Simulation summary

CsNa2CuS2 (I4/mmm) by SevenNet-0 (machine-learned potential) => lowest zone-center optical phonon frequency (negative if imaginary) 34.55 cm^-1
Ba5Mg4In4 (C2/m, monoclinic) by DFT (PBEsol) (remark: doubtful: it relaxed to a cell whose proportions differ from the given one's by over 8%) => lowest zone-center optical phonon frequency (negative if imaginary) 35.25 cm^-1
Ti5TaCo4 (P4/mmm) by DFT (PBEsol) => lowest zone-center optical phonon frequency (negative if imaginary) 56.95 cm^-1
LaPd5Ag2 (I4/mmm) by MACE-MPA-0 (machine-learned potential) => lowest zone-center optical phonon frequency (negative if imaginary) 66.64 cm^-1
TiVCoAl (F-43m, cubic) by DFT (PBEsol) => lowest zone-center optical phonon frequency (negative if imaginary) 220.5 cm^-1
MgCd3Zn2S6 (P31m, trigonal) by DFT (PBEsol) => lowest zone-center optical phonon frequency (negative if imaginary) 54.45 cm^-1
SrPdSb (P-6m2, hexagonal) by PET-OMat-S (machine-learned potential) => lowest zone-center optical phonon frequency (negative if imaginary) 56.46 cm^-1
ordered SnS1.2Se0.8 (C2/m, monoclinic) by PET-OMat-S+D3(BJ) (machine-learned potential) => lowest zone-center optical phonon frequency (negative if imaginary) 31.17 cm^-1
La2AgIn3 (P3m1) by PET-OMAD-S (machine-learned potential) => lowest zone-center optical phonon frequency (negative if imaginary) 75.69 cm^-1
Cd3Hg2SeTe4 (R3m) by Stillinger-Weber (force field) => lowest zone-center optical phonon frequency (negative if imaginary) 25.97 cm^-1
Ru4Ni3 (C2/m, monoclinic) by PET-OMat-S (machine-learned potential) => lowest zone-center optical phonon frequency (negative if imaginary) 113.8 cm^-1
IrNiCu4 (P4/mmm) by DFT (PBEsol) => lowest zone-center optical phonon frequency (negative if imaginary) 79.23 cm^-1
Hf2ZrN (Cmmm, orthorhombic) by DFT (PBEsol) => lowest zone-center optical phonon frequency (negative if imaginary) 119.6 cm^-1
ordered WS1.5Te0.5 (P2/m, monoclinic) by PET-OMat-S+D3(BJ) (machine-learned potential) => lowest zone-center optical phonon frequency (negative if imaginary) 21.62 cm^-1
ordered W0.5Mo0.5S0.5Se1.5 (P2/m, monoclinic) by rVV10 => lowest zone-center optical phonon frequency (negative if imaginary) 21.99 cm^-1
ZnInGa (C2/m, monoclinic) by PET-OMAD-S (machine-learned potential) => lowest zone-center optical phonon frequency (negative if imaginary) 57.90 cm^-1
Zr2Ti2C3 (C2/m, monoclinic) by DFT (PBEsol) => lowest zone-center optical phonon frequency (negative if imaginary) 194.1 cm^-1
LaY4Au5 (P4/mmm, tetragonal) by DFT (PBEsol) => lowest zone-center optical phonon frequency (negative if imaginary) 28.77 cm^-1
NbRhAu (I4mm, tetragonal) by DFT (PBEsol) => lowest zone-center optical phonon frequency (negative if imaginary) 121.4 cm^-1
ordered Hf0.5Zr0.5As0.5P0.5 (P-3m1, trigonal) by DFT (PBEsol) => lowest zone-center optical phonon frequency (negative if imaginary) 95.81 cm^-1
CaTcF6 (Fm-3m) by DFT (PBEsol) => lowest zone-center optical phonon frequency (negative if imaginary) 26.20 cm^-1
CsSnFBr2 (P21/m) by DFT (PBEsol) => lowest zone-center optical phonon frequency (negative if imaginary) 31.86 cm^-1
MgHgS2 (Cm) by PET-OMAD-S (machine-learned potential) => lowest zone-center optical phonon frequency (negative if imaginary) 46.77 cm^-1
Sc3Zr (P4/mmm, tetragonal) by DFT (PBEsol) => lowest zone-center optical phonon frequency (negative if imaginary) 102.3 cm^-1
LaAuZn2Si (Imm2, orthorhombic) by SevenNet-0 (machine-learned potential) => lowest zone-center optical phonon frequency (negative if imaginary) 49.73 cm^-1
Ni4Cu3Al (I4/mmm, tetragonal) by SevenNet-0 (machine-learned potential) => lowest zone-center optical phonon frequency (negative if imaginary) 133.7 cm^-1
Ti5Mn4Cu (P4/mmm, tetragonal) by PET-OMat-S (machine-learned potential) => lowest zone-center optical phonon frequency (negative if imaginary) 49.37 cm^-1
Sc4CSn2 (I4/mmm, tetragonal) by PET-MAD-S 1.6 (machine-learned potential) => lowest zone-center optical phonon frequency (negative if imaginary) 82.59 cm^-1
LaAg2Sn2 (I4/mmm) by DFT (PBEsol) => lowest zone-center optical phonon frequency (negative if imaginary) 15.19 cm^-1
ScTa2Ru (Immm, orthorhombic) by DFT (PBEsol) => lowest zone-center optical phonon frequency (negative if imaginary) 133.6 cm^-1
Y3NiIn5 (P-62m, hexagonal) by PET-OMat-S (machine-learned potential) => lowest zone-center optical phonon frequency (negative if imaginary) 76.99 cm^-1
Sc2SbSe (Pnma, orthorhombic) by PET-OMat-S (machine-learned potential) => lowest zone-center optical phonon frequency (negative if imaginary) 64.47 cm^-1